formula; symmetry; functional; density of states within about 0.2 eV of the Fermi level [states/eV per atom]
S2W3; I4/mmm; GFN1-xTB (tight binding); 0.701